* Li2Ti5N7 (C2/m): r²SCAN magnetic moment 0.00 μ_B/atom
* CaCl6Ti (R-3): r2SCAN+U+rVV10 magnetic moment 0.00 μ_B/atom
* BiHfRh (P63mc): r2SCAN+rVV10 magnetic moment 0.00 μ_B/atom
* Bi12Mo3O36Te2W (P1): r²SCAN magnetic moment 0.00 μ_B/atom
* InLiNiZr (F-43m): r²SCAN magnetic moment 0.00 μ_B/atom
* O4SiTa (C2/m): HSE06 magnetic moment 0.00 μ_B/atom
* CoMn2Ni (Fm-3m): r²SCAN magnetic moment 2.27 μ_B/atom
* AsGeNb2Si2 (P4mm): PBEsol magnetic moment 0.00 μ_B/atom
* lithium aluminum disulfide (LiAlS2) (P-4m2): r²SCAN magnetic moment 0.00 μ_B/atom
* Co11Si28 (R-3m): r²SCAN magnetic moment 0.00 μ_B/atom
* B3CNa (Pnma): r²SCAN magnetic moment 0.00 μ_B/atom
* Be2Ir2La (I4/mmm): r²SCAN magnetic moment 0.00 μ_B/atom
* AsIn2PSr (Pnma): r2SCAN+rVV10 magnetic moment 0.00 μ_B/atom
* B2 ScPt (Pm-3m): revTPSS magnetic moment 0.00 μ_B/atom
* CdN4Ta2 (Fd-3m): r²SCAN magnetic moment 0.00 μ_B/atom
* ordered SnSb0.5As1.5 (Imm2): r2SCAN+rVV10 magnetic moment 0.00 μ_B/atom
* Ti5InGaC3 (R3m): PBEsol magnetic moment 0.00 μ_B/atom
* O4Sr3Y (Pm-3m): r²SCAN magnetic moment 0.00 μ_B/atom
* lead sulphide (PbS) (Pnma): HSE06+D3 magnetic moment 0.00 μ_B/atom
* Mg2Cr3VO8 (R-3m): r2SCAN+U magnetic moment 0.07 μ_B/atom
* rock-salt ScSb (Fm-3m): r²SCAN magnetic moment 0.00 μ_B/atom
* Bi4NiTe3 (R3m): r2SCAN+rVV10 magnetic moment 0.00 μ_B/atom
* BaLu2S4 (Pnma): r²SCAN magnetic moment 0.00 μ_B/atom
* spinel-type zinc potassium cyanide: r²SCAN magnetic moment 0.00 μ_B/atom